TiFeSb4 [I422]
functional: SevenNet-l3i5 (machine-learned potential)
enthalpy of formation: -0.11 eV/atom

rhombohedral TiSiC2 [#160]
functional: PW91
remark: doubtful: it includes the strain energy of another functional's geometry
enthalpy of formation: -0.13 eV/atom

rhombohedral ordered PbS0.5Te0.5 [#166]
functional: GGA-PBEsol
remark: doubtful: it includes the strain energy of another functional's geometry
enthalpy of formation: -0.43 eV/atom

tetragonal Pt3W [#139]
functional: GGA-PBE
enthalpy of formation: -0.25 eV/atom

monoclinic ordered W0.75Mo0.25Te2 [#6]
functional: GGA-PBEsol
remark: doubtful: it includes the strain energy of another functional's geometry
enthalpy of formation: -0.16 eV/atom

tetragonal Ga3CaSi [#107]
functional: MACE-MPA-0 (machine-learned potential)
enthalpy of formation: -0.28 eV/atom

trigonal Al6As5P [#157]
functional: PET-MAD-S 1.6 (machine-learned potential)
enthalpy of formation: -0.63 eV/atom

monoclinic SnCdBa4As4 [#8]
functional: PET-MAD-S 1.6 (machine-learned potential)
enthalpy of formation: -1.10 eV/atom

Y4CaCdSe8 [F-43m]
functional: GGA-PBE
enthalpy of formation: -1.71 eV/atom

AlB5N6 [Cm], sheet, 1 layer
functional: PET-OMAD-S (machine-learned potential)
remark: doubtful: it includes the strain energy of another functional's geometry
enthalpy of formation: -1.14 eV/atom

Pt8GeSi3 [Pm]
functional: revTPSS
remark: doubtful: it includes the strain energy of another functional's geometry
enthalpy of formation: -0.58 eV/atom

orthorhombic W2Ti [#69]
functional: GGA-PBE
enthalpy of formation: -0.02 eV/atom

HSnPO3 [Cc]
functional: rev-vdW-DF2
enthalpy of formation: -1.63 eV/atom

Ta2CN [P3m1]
functional: PET-OMAD-S (machine-learned potential)
enthalpy of formation: -0.46 eV/atom

SnSiGe2O8 [Imm2]
functional: TPSS
enthalpy of formation: -1.91 eV/atom

tetragonal AlGa2NAs2 [#119]
functional: PET-OMat-S+D3(BJ) (machine-learned potential)
enthalpy of formation: -0.20 eV/atom

monoclinic GeBiSbTe4 [#6], isolated sheet, 1-layer-thick film
functional: rev-vdW-DF2
enthalpy of formation: -0.09 eV/atom

zircon-type ZrSiO4
functional: r²SCAN
remark: doubtful: it includes the strain energy of another functional's geometry
enthalpy of formation: -3.46 eV/atom
lab value: formation enthalpy = -2033.4 kJ/mol, or -3.5125 eV/atom (zircon, 298 K)

monoclinic gallium sesquioxide
functional: GGA-PBE
remark: doubtful: it includes the strain energy of another functional's geometry
enthalpy of formation: -1.80 eV/atom
lab value: formation enthalpy = -1089.1 kJ/mol (β, monoclinic)

ReSTe [F-43m]
functional: BLYP
remark: doubtful: it includes the strain energy of another functional's geometry
enthalpy of formation: -0.25 eV/atom

tetragonal MnCoKAs2 [#119]
functional: GGA-PBEsol
enthalpy of formation: -0.37 eV/atom

Ba7Ga4As9 [Pmmn]
functional: GGA-PBEsol
enthalpy of formation: -0.92 eV/atom

orthorhombic Sn2Cu5Ag [#25]
functional: SevenNet-0 (machine-learned potential)
enthalpy of formation: 0.01 eV/atom

monoclinic AlGaB2N4 [#8]
functional: GGA-PBEsol
enthalpy of formation: -0.88 eV/atom

Al3InN4 [Pmmm]
functional: r²SCAN
enthalpy of formation: -0.89 eV/atom

trigonal Pt3Se4Te2 [#156]
functional: PBE+rVV10L
remark: doubtful: it includes the strain energy of another functional's geometry
enthalpy of formation: -0.36 eV/atom

monoclinic Nb2Zr2Hf2C3N3 [#6]
functional: GGA-PBE
remark: doubtful: it includes the strain energy of another functional's geometry
enthalpy of formation: -1.24 eV/atom

NiAs-type VP [P63/mmc]
functional: LDA
remark: doubtful: it includes the strain energy of another functional's geometry
enthalpy of formation: -0.91 eV/atom
lab value: formation enthalpy = -255.2 kJ/mol (298 K, relative to red phosphorus)

trigonal Al3NiSc2 [#164]
functional: GGA-PBEsol
enthalpy of formation: -0.39 eV/atom

rhombohedral Bi3Se4 [#166], isolated sheet, 1-layer-thick film
functional: PBE+D4
remark: doubtful: it includes the strain energy of another functional's geometry
enthalpy of formation: -0.28 eV/atom

trigonal Al2Mo3Ti3C4 [#156]
functional: r²SCAN
enthalpy of formation: -0.66 eV/atom

monoclinic Ti3NbO8 [#12]
functional: GGA-PBEsol
enthalpy of formation: -3.03 eV/atom